First-principles data

formula; symmetry; system; theory; remark; result
4H-SiC; P6_3mc, No. 186; defect pair of a germanium dopant on a silicon site and a boron dopant on a carbon site, most favourable atomic arrangement for each defect charge; HSE06; not checked against measurements; "ε(0/-1) − E_VBM at ΔV/V = -1.5% (hydrostatic) 0.707 eV; ε(0/-1) − E_VBM at ΔV/V = +1.5% (hydrostatic) 0.685 eV; defect level E(0/-1) − Ev, (001) biaxial strain of -2% 0.739 eV; defect level E(0/-1) − Ev, (001) biaxial strain of +2% 0.559 eV; (0/-1) charge transition level above the VBM at -1% strain under uniaxial stress along [100], most favorable defect orientation 0.714 eV; (0/-1) charge transition level above the VBM at +1% strain under uniaxial stress along [100], most favorable defect orientation 0.687 eV"
HfSiO4; I4_1/amd, No. 141; defect pair of a titanium dopant on a hafnium site and a silicon antisite on the hafnium site, most favourable atomic arrangement for each defect charge; HSE06; "the supercell may bias an open shell's anisotropy; it may have changed its form; not checked against measurements"; "ε(+1/0) − E_VBM at ΔV/V = -1.5% (hydrostatic) 0.831 eV; defect level E(+1/0) − Ev, (001) biaxial strain of -2% 0.739 eV"
rutile GeO2; -; iron dopant on a germanium site, most favourable atomic arrangement for each defect charge; HSE06; "the supercell may bias an open shell's anisotropy; not checked against measurements"; "ε(0/-1) − E_VBM at ΔV/V = -1.5% (hydrostatic) 1.456 eV; ε(0/-1) − E_VBM at ΔV/V = +1.5% (hydrostatic) 1.150 eV; defect level E(0/-1) − Ev, (001) biaxial strain of -2% 1.598 eV; defect level E(0/-1) − Ev, (001) biaxial strain of +2% 1.060 eV; defect level E(0/-1) − Ev, uniaxially stressed along [100] to -1% strain 1.343 eV; defect level E(0/-1) − Ev, uniaxially stressed along [100] to +1% strain 1.269 eV"
cubic BAs; F-43m; Sn on B's site, in its lowest form at each charge; HSE06; "a charge isn't stable at this strain; not checked against measurements"; "ε(+1/0) − E_VBM at ΔV/V = -1.5% (hydrostatic) 1.842 eV; ε(+1/0) − E_VBM at ΔV/V = +1.5% (hydrostatic) 1.867 eV; defect level E(+1/0) − Ev, (001) biaxial strain of -2% 1.663 eV; defect level E(+1/0) − Ev, (001) biaxial strain of +2% 1.593 eV; defect level E(+1/0) − Ev, uniaxially stressed along [110] to -1% strain 1.764 eV; defect level E(+1/0) − Ev, uniaxially stressed along [110] to +1% strain 1.777 eV"
ferroelectric orthorhombic HfO2; -; defect pair of a tantalum dopant on a hafnium site and a nitrogen dopant on an oxygen site, most favourable atomic arrangement for each defect charge; HSE06; "the supercell may bias an open shell's anisotropy; its two charges lie on unlike sites or axes; not checked against measurements"; "ε(+1/0) − E_VBM at ΔV/V = -1.5% (hydrostatic) 1.614 eV; ε(+1/0) − E_VBM at ΔV/V = +1.5% (hydrostatic) 1.612 eV; defect level E(+1/0) − Ev, (001) biaxial strain of -2% 1.598 eV; defect level E(+1/0) − Ev, (001) biaxial strain of +2% 1.625 eV; defect level E(+1/0) − Ev, uniaxially stressed along [100] to -1% strain 1.595 eV; defect level E(+1/0) − Ev, uniaxially stressed along [100] to +1% strain 1.627 eV"
AlN; -; defect pair of a zirconium dopant on an aluminum site and a germanium dopant on an aluminum site, most favourable atomic arrangement for each defect charge; HSE06; not checked against measurements; "ε(0/-1) − E_VBM at ΔV/V = -1.5% (hydrostatic) 4.484 eV; ε(0/-1) − E_VBM at ΔV/V = +1.5% (hydrostatic) 4.439 eV; defect level E(0/-1) − Ev, (001) biaxial strain of -2% 4.738 eV; defect level E(0/-1) − Ev, (001) biaxial strain of +2% 4.179 eV; (0/-1) charge transition level above the VBM at -1% strain under uniaxial stress along [100], most favorable defect orientation 4.522 eV; (0/-1) charge transition level above the VBM at +1% strain under uniaxial stress along [100], most favorable defect orientation 4.421 eV"
zinc-blende GaAs; F-43m; Cu on Ga's site next to Si on As's site, in its lowest form at each charge; HSE06; the pair may not be bound; "ε(-2/-3) − E_VBM at ΔV/V = -1.5% (hydrostatic) 1.366 eV; (-2/-3) transition level above the valence band maximum under -2% biaxial (001) in-plane strain, for the lowest-energy orientation 1.312 eV"
corundum (Al2O3); -; defect pair of a zirconium dopant on an aluminum site and a hafnium dopant on an aluminum site, most favourable atomic arrangement for each defect charge; HSE06; "the supercell may bias an open shell's anisotropy; its two charges lie on unlike sites or axes; not checked against measurements"; "ε(0/-1) − E_VBM at ΔV/V = -1.5% (hydrostatic) 6.867 eV; ε(0/-1) − E_VBM at ΔV/V = +1.5% (hydrostatic) 6.705 eV; defect level E(0/-1) − Ev, (001) biaxial strain of -2% 6.505 eV; defect level E(0/-1) − Ev, (001) biaxial strain of +2% 6.816 eV; (0/-1) charge transition level above the VBM at -1% strain under uniaxial stress along [100], most favorable defect orientation 6.719 eV; (0/-1) charge transition level above the VBM at +1% strain under uniaxial stress along [100], most favorable defect orientation 6.749 eV"
rutile SnO2; -; defect pair of an aluminum dopant on a tin site and an aluminum dopant on a tin site, most favourable atomic arrangement for each defect charge; HSE06; "the supercell may bias an open shell's anisotropy; not checked against measurements"; "ε(0/-1) − E_VBM at ΔV/V = -1.5% (hydrostatic) 0.613 eV; ε(0/-1) − E_VBM at ΔV/V = +1.5% (hydrostatic) 0.651 eV; defect level E(0/-1) − Ev, (001) biaxial strain of -2% 0.627 eV; defect level E(0/-1) − Ev, (001) biaxial strain of +2% 0.651 eV; (0/-1) charge transition level above the VBM at -1% strain under uniaxial stress along [100], most favorable defect orientation 0.636 eV; (0/-1) charge transition level above the VBM at +1% strain under uniaxial stress along [100], most favorable defect orientation 0.639 eV"
Ge; -; defect pair of the fluorine interstitial and a substitutional aluminum dopant, most favourable atomic arrangement for each defect charge; HSE06; -; "ε(0/-2) − E_VBM at ΔV/V = -1.5% (hydrostatic) 0.569 eV; ε(0/-2) − E_VBM at ΔV/V = +1.5% (hydrostatic) 0.619 eV; (0/-2) charge transition level above the VBM at -1% strain under uniaxial stress along [110], most favorable defect orientation 0.521 eV; (0/-2) charge transition level above the VBM at +1% strain under uniaxial stress along [110], most favorable defect orientation 0.566 eV"
InP; -; rhenium dopant on an indium site, most favourable atomic arrangement for each defect charge; HSE06; -; "ε(+2/+1) − E_VBM at ΔV/V = -1.5% (hydrostatic) 0.167 eV; ε(+2/+1) − E_VBM at ΔV/V = +1.5% (hydrostatic) 0.233 eV; defect level E(+2/+1) − Ev, (001) biaxial strain of -2% 0.092 eV; defect level E(+2/+1) − Ev, (001) biaxial strain of +2% 0.122 eV; defect level E(+2/+1) − Ev, uniaxially stressed along [110] to -1% strain 0.139 eV; defect level E(+2/+1) − Ev, uniaxially stressed along [110] to +1% strain 0.179 eV"
ZnO; -; defect pair of the oxygen vacancy and an indium dopant on a zinc site, most favourable atomic arrangement for each defect charge; HSE06; "the pair may not be bound; its two charges lie on unlike sites or axes; not checked against measurements"; "ε(+3/+1) − E_VBM at ΔV/V = -1.5% (hydrostatic) 0.653 eV; ε(+3/+1) − E_VBM at ΔV/V = +1.5% (hydrostatic) 0.960 eV; defect level E(+3/+1) − Ev, (001) biaxial strain of -2% 0.508 eV; defect level E(+3/+1) − Ev, (001) biaxial strain of +2% 1.120 eV; (+3/+1) charge transition level above the VBM at -1% strain under uniaxial stress along [100], most favorable defect orientation 0.750 eV; (+3/+1) charge transition level above the VBM at +1% strain under uniaxial stress along [100], most favorable defect orientation 0.834 eV"
bixbyite In2O3; Ia-3, No. 206; defect pair of a zirconium dopant on an indium site and a nitrogen dopant on an oxygen site, most favourable atomic arrangement for each defect charge; HSE06; "the pair may not be bound; its two charges lie on unlike sites or axes; not checked against measurements"; "ε(+2/0) − E_VBM at ΔV/V = -1.5% (hydrostatic) 1.437 eV; ε(+2/0) − E_VBM at ΔV/V = +1.5% (hydrostatic) 1.490 eV; (+2/0) transition level above the valence band maximum under -2% biaxial (001) in-plane strain, for the lowest-energy orientation 1.472 eV; (+2/0) transition level above the valence band maximum under +2% biaxial (001) in-plane strain, for the lowest-energy orientation 1.521 eV; (+2/0) charge transition level above the VBM at -1% strain under uniaxial stress along [110], most favorable defect orientation 1.476 eV; (+2/0) charge transition level above the VBM at +1% strain under uniaxial stress along [110], most favorable defect orientation 1.477 eV"
diamond cubic Si; Fd-3m; Sb on Si's site next to Se on Si's site, in its lowest form at each charge; HSE06; -; "ε(+1/0) − E_VBM at ΔV/V = -1.5% (hydrostatic) 1.008 eV; ε(+1/0) − E_VBM at ΔV/V = +1.5% (hydrostatic) 1.028 eV; (+1/0) transition level above the valence band maximum under -2% biaxial (001) in-plane strain, for the lowest-energy orientation 0.858 eV; (+1/0) charge transition level above the VBM at -1% strain under uniaxial stress along [110], most favorable defect orientation 0.942 eV; (+1/0) charge transition level above the VBM at +1% strain under uniaxial stress along [110], most favorable defect orientation 0.990 eV"
m-ZrO2; -; defect pair of the zirconium vacancy and a niobium dopant on a zirconium site, most favourable atomic arrangement for each defect charge; HSE06; "the supercell may bias an open shell's anisotropy; its two charges lie on unlike sites or axes; not checked against measurements"; "ε(-3/-4) − E_VBM at ΔV/V = -1.5% (hydrostatic) 4.795 eV; ε(-3/-4) − E_VBM at ΔV/V = +1.5% (hydrostatic) 4.639 eV; defect level E(-3/-4) − Ev, (001) biaxial strain of -2% 4.932 eV; defect level E(-3/-4) − Ev, (001) biaxial strain of +2% 4.571 eV; defect level E(-3/-4) − Ev, uniaxially stressed along [100] to -1% strain 4.750 eV; defect level E(-3/-4) − Ev, uniaxially stressed along [100] to +1% strain 4.671 eV"
zinc-blende ZnS; -; scandium dopant on a zinc site, most favourable atomic arrangement for each defect charge; HSE06; not checked against measurements; "ε(+1/0) − E_VBM at ΔV/V = -1.5% (hydrostatic) 3.033 eV; ε(+1/0) − E_VBM at ΔV/V = +1.5% (hydrostatic) 3.045 eV; (+1/0) transition level above the valence band maximum under -2% biaxial (001) in-plane strain, for the lowest-energy orientation 2.939 eV; (+1/0) transition level above the valence band maximum under +2% biaxial (001) in-plane strain, for the lowest-energy orientation 2.923 eV; (+1/0) charge transition level above the VBM at -1% strain under uniaxial stress along [110], most favorable defect orientation 2.987 eV; (+1/0) charge transition level above the VBM at +1% strain under uniaxial stress along [110], most favorable defect orientation 3.010 eV"